Q: What does r²SCAN give for the recoil ejection of Br from the surface of Si(100)-(2×1) with Br-saturated dimers (1 Br on each dimer Si) (bromine at the very top of the slab, attached through 1 Br–Si bond, recoiling perpendicularly outward, 0 K, 1.18 nm² cell)?
A: The length of its Br-Si bond to the surface (before the kick) is 2.22 Å and the Bader charge of the kicked Br (before the kick) is -0.65 e.